DFT results

Calculations on Ce_Sr-doped cubic SrTiO3 (Pm-3m) at 6.25% Sr-site occupancy (1.0×10^21 cm^-3) (regularly spaced neutral dopants, constrained to the pristine r2SCAN cell, no SO coupling) with TASK on r²SCAN geometries (remark: not checked against measurements; forms that distort the whole host were lower) yield a mean energy of the second-lowest majority-spin Ce f level in the conduction band (above the valence band edge) of 3.79 eV, a bottom of the second-lowest majority-spin Ce f level in the conduction band (above the valence band edge) of 3.67 eV, a top of the second-lowest majority-spin Ce f level in the conduction band (above the valence band edge) of 4.04 eV, a filling of the second-lowest majority-spin Ce f level in the conduction band of 0.0 % and a share on Ce of the second-lowest majority-spin Ce f level in the conduction band of 71 %.